r2SCAN meta-GGA predicts that heavily As-doped Si3Ge (P-4m2) with 1.56% substitution on the Ge sublattice (1.9×10²⁰ cm⁻³) (ordered alloy, periodic neutral dopants on -42m-symmetry sites, pristine r2SCAN cell) (remark: not checked against measurements) has an avg. NN bond length at the As atom of 2.430 Å, an As displacement from the substitutional site of 0.00 Å and an average nearest-neighbor distance of the replaced atom in the undoped crystal of 2.396 Å.